Computed values

At the LAK level, Y substituting for Hf in a TiN(001)/monoclinic HfO$_2$(010)/TiN(001) stack carrying 7.5 extra O atoms per nm² (in m-HfO$_2$, 3.1 Å from the outermost atomic plane of the electrode at interface 1, coordinated by 7 O, 9.4×10¹³ cm⁻²) (remark: one site in one model; includes a wider rearrangement of the stack; only its sign was checked against measurements) shows a change in the barrier to electrons at the gate electrode (positive when the effective work function goes up) of 0.14 eV.
At the LAK level, a Ti vacancy in a stack of amorphous HfO2 and amorphous SiO2 between TiN(001) electrodes with 1.7 more O per nm² (4.2 Å inside the electrode from interface 1 (with the amorphous HfO2), at a site bonded to 6 N, 8.6×10¹³ per cm²) (remark: one site in one model; only its sign was checked against measurements) shows a change in the barrier to electrons at the gate electrode (positive when the effective work function goes up) of -0.03 eV.